| compound | symmetry | method | result |
|---|---|---|---|
| triclinic Al3CuSe5 | P1, #1 | DFT (r2SCAN) | electrons per atom (filled shells, Cu 3d) 9.8; band centre from the valence band top (filled shells, Cu 3d) -1.10 eV; electrons per atom (filled shells, Al 3p) 1.6; electrons per atom (filled shells, Se 4p) 4.6; band centre from the valence band top (filled shells, Se 4p) -3.18 eV |
| β-Ca2SiO4 | P21/c | DFT (r2SCAN) | electrons per atom (filled shells, Si 3p) 0.9; band centre from the valence band top (filled shells, Si 3p) -3.72 eV; electrons per atom (filled shells, O 2p) 5.3; band centre from the valence band top (filled shells, O 2p) -2.13 eV |
| Ta3V3Sn2 | R32 | DFT (r2SCAN) | electrons per atom (filled shells, Ta 5d) 4.2; band centre from the Fermi level (filled shells, Ta 5d) -1.93 eV; electrons per atom (filled shells, V 3d) 3.9; band centre from the Fermi level (filled shells, V 3d) -1.41 eV; electrons per atom (filled shells, Sn 5s) 1.3; band centre from the Fermi level (filled shells, Sn 5s) -8.55 eV |
| Ba3CaZn8 | P3m1 | DFT (r2SCAN) | electrons per atom (filled shells, Ba 5p) 6.0; band centre from the Fermi level (filled shells, Ba 5p) -13.93 eV; electrons per atom (filled shells, Zn 3d) 10; band centre from the Fermi level (filled shells, Zn 3d) -7.29 eV |
| tetragonal CuFeZr6 | I4/mmm, #139 | DFT (r2SCAN) | electrons per atom (filled shells, Zr 4d) 3.2; band centre from the Fermi level (filled shells, Zr 4d) -1.53 eV; electrons per atom (filled shells, Fe 3d) 6.9; band centre from the Fermi level (filled shells, Fe 3d) -1.64 eV; electrons per atom (filled shells, Cu 3d) 9.6; band centre from the Fermi level (filled shells, Cu 3d) -3.53 eV |
| Sr3PtGa3 | C2/m | DFT (r2SCAN) | electrons per atom (filled shells, Pt 5d) 9.2; band centre from the Fermi level (filled shells, Pt 5d) -3.33 eV; electrons per atom (filled shells, Ga 4s) 1.5; band centre from the Fermi level (filled shells, Ga 4s) -5.99 eV; electrons per atom (filled shells, Ga 4p) 2.7; band centre from the Fermi level (filled shells, Ga 4p) -1.83 eV |
| monoclinic MgP4Zr3 | P2/c, #13 | DFT (r2SCAN) | electrons per atom (filled shells, Zr 4d) 3.0; electrons per atom (filled shells, P 3p) 4.1; band centre from the Fermi level (filled shells, P 3p) -3.57 eV |
| orthorhombic neptunium triiodide | Cmcm, #63 | r²SCAN+rVV10 | electrons per atom (filled shells, Np 6d) 1.9; electrons per atom (filled shells, Np 5f) 4.2; band centre from the valence band top (filled shells, Np 5f) -0.50 eV; electrons per atom (filled shells, I 5p) 5.2; band centre from the valence band top (filled shells, I 5p) -2.46 eV |
| triclinic CoIn2La6Ni | P-1, #2 | DFT (r2SCAN) | electrons per atom (filled shells, La 5d) 2.2; band centre from the Fermi level (filled shells, La 5d) -1.61 eV; electrons per atom (filled shells, La 4f) 0.2; band centre from the Fermi level (filled shells, La 4f) -1.40 eV; electrons per atom (filled shells, Co 3d) 7.9; band centre from the Fermi level (filled shells, Co 3d) -2.25 eV |
| Rh2CrGe | I4/mmm | DFT (r2SCAN) | electrons per atom (filled shells, Rh 4d) 8.4; band centre from the Fermi level (filled shells, Rh 4d) -3.11 eV; electrons per atom (filled shells, Cr 3d) 4.9; band centre from the Fermi level (filled shells, Cr 3d) -2.30 eV; electrons per atom (filled shells, Ge 4s) 1.4; band centre from the Fermi level (filled shells, Ge 4s) -9.79 eV |
| tetragonal Ca2Pt4SbSi3 | P-4m2, #115 | DFT (r2SCAN) | electrons per atom (filled shells, Pt 5d) 9.1; band centre from the Fermi level (filled shells, Pt 5d) -4.21 eV; electrons per atom (filled shells, Si 3p) 3.0; band centre from the Fermi level (filled shells, Si 3p) -4.12 eV; electrons per atom (filled shells, Sb 5s) 1.6; band centre from the Fermi level (filled shells, Sb 5s) -10.42 eV |
| tetragonal Ag2Pd5Sn | I4/mmm, #139 | DFT (r2SCAN) | electrons per atom (filled shells, Pd 4d) 9.4; band centre from the Fermi level (filled shells, Pd 4d) -2.48 eV; electrons per atom (filled shells, Ag 4d) 9.8; band centre from the Fermi level (filled shells, Ag 4d) -4.28 eV; electrons per atom (filled shells, Sn 5s) 1.4; band centre from the Fermi level (filled shells, Sn 5s) -7.83 eV |
| C4H2N5O6Rb | Pc | r²SCAN+rVV10 | electrons per atom (filled shells, Rb 4p) 6.0; band centre from the valence band top (filled shells, Rb 4p) -8.09 eV; electrons per atom (filled shells, C 2p) 2.1; band centre from the valence band top (filled shells, C 2p) -4.85 eV; electrons per atom (filled shells, O 2p) 4.5; band centre from the valence band top (filled shells, O 2p) -3.17 eV |
| Cu2GeTe3 | Imm2 | r²SCAN+rVV10 | electrons per atom (filled shells, Cu 3d) 9.8; band centre from the Fermi level (filled shells, Cu 3d) -2.72 eV; electrons per atom (filled shells, Ge 4s) 1.5; band centre from the Fermi level (filled shells, Ge 4s) -9.58 eV; electrons per atom (filled shells, Ge 4p) 2.4; electrons per atom (filled shells, Te 5s) 1.8 |
| orthorhombic AuCu5Zn6 | Cmmm, #65 | DFT (r2SCAN) | electrons per atom (filled shells, Cu 3d) 9.8; band centre from the Fermi level (filled shells, Cu 3d) -3.36 eV; electrons per atom (filled shells, Au 5d) 9.8; band centre from the Fermi level (filled shells, Au 5d) -5.50 eV; electrons per atom (filled shells, Zn 3d) 10; band centre from the Fermi level (filled shells, Zn 3d) -7.81 eV |
| ZrS2 | R-3m | r²SCAN+rVV10 | electrons per atom (filled shells, Zr 4d) 2.6; electrons per atom (filled shells, S 3p) 4.6; band centre from the valence band top (filled shells, S 3p) -2.33 eV |
| orthorhombic Au5Mg3 | Cmmm, #65 | DFT (r2SCAN) | electrons per atom (filled shells, Au 5d) 9.8; band centre from the Fermi level (filled shells, Au 5d) -4.92 eV |
| trigonal Ag2MnS6Ti2 | P-31m, #162 | DFT (r2SCAN) | electrons per atom (filled shells, Ag 4d) 9.8; band centre from the valence band top (filled shells, Ag 4d) -3.85 eV; electrons per atom (filled shells, Mn 3d) 5.3; band centre from the valence band top (filled shells, Mn 3d) -3.00 eV; electrons per atom (filled shells, Ti 3d) 2.6; band centre from the valence band top (filled shells, Ti 3d) -3.52 eV |
| orthorhombic Cl5KV | Imm2, #44 | r²SCAN+U+rVV10 | electrons per atom (filled shells, K 3p) 6.0; band centre from the valence band top (filled shells, K 3p) -12.13 eV; electrons per atom (filled shells, V 3d) 3.4; band centre from the valence band top (filled shells, V 3d) -2.74 eV; electrons per atom (filled shells, Cl 3p) 5.4; band centre from the valence band top (filled shells, Cl 3p) -2.14 eV |
| rhombohedral AlMg3Sc4 | R-3m, #166 | DFT (r2SCAN) | electrons per atom (filled shells, Sc 3d) 2.0; band centre from the Fermi level (filled shells, Sc 3d) -1.06 eV; electrons per atom (filled shells, Al 3p) 3.1; band centre from the Fermi level (filled shells, Al 3p) -1.99 eV |
| hexagonal InPt2Sc4 | P63/mmc, #194 | DFT (r2SCAN) | electrons per atom (filled shells, In 5p) 2.8; band centre from the Fermi level (filled shells, In 5p) -2.03 eV |
| orthorhombic Fe6Ga6Gd | Immm, #71 | DFT (r2SCAN) | electrons per atom (filled shells, Ga 4s) 1.2; band centre from the Fermi level (filled shells, Ga 4s) -6.59 eV; electrons per atom (filled shells, Ga 4p) 2.3; band centre from the Fermi level (filled shells, Ga 4p) -3.49 eV |
| rhombohedral Au2Pd15Sr2 | R-3m, #166 | DFT (r2SCAN) | electrons per atom (filled shells, Pd 4d) 9.4; band centre from the Fermi level (filled shells, Pd 4d) -2.42 eV; electrons per atom (filled shells, Au 5d) 9.8; band centre from the Fermi level (filled shells, Au 5d) -3.93 eV |
| tetragonal Al7GaLa2 | P-4m2, #115 | DFT (r2SCAN) | electrons per atom (filled shells, Ga 4p) 2.1; band centre from the Fermi level (filled shells, Ga 4p) -3.72 eV; electrons per atom (filled shells, Al 3p) 2.1; band centre from the Fermi level (filled shells, Al 3p) -3.52 eV |